Simulation summary

| Crystal | Symmetry | Functional | Remark | ΔH_mix relative to PdTe2 (P-3m1) and HfTe2 (P-3m1) [meV per atom] |
|---|---|---|---|---|
| HfPd2Te6 | R-3 | DFT-PBEsol | doubtful: the cell and its end members may not have kept one structure | 130.8 |